First-principles data

Crystal  Case  Method  Remark  Initial-state ΔBE(O 1s) vs. the O mean in the defect-free film [eV]  Initial-state chemical shift of the O 1s XPS binding energy from the same atom's defect-free value [eV]
amorphous InGaZnO4 generated with a cooling rate of 270 K/ps  O atom (bonded to 2 In and 2 Zn; 3.45 Å from the defect) at an O vacancy (charge 0; the missing O was bonded to 1 In, 1 Ga and 2 Zn; nearest metals Zn at 1.8 Å, Ga at 1.9 Å, In at 2.0 Å, Zn at 2.5 Å and Zn at 3.7 Å)  r²SCAN  not checked against measurements; a learned potential made the glass; with the core hole its sign may differ  -0.07  -0.05